Calculated properties

Al6 As3 Ga4 In2 P9 (space group P1, triclinic) was studied in r2SCAN (remark: doubtful: it includes the strain energy of another functional's geometry), where its energy of mixing from InGa2Al3As6 and InGa2Al3P6 in the P1 structure equals 4.220 meV/atom.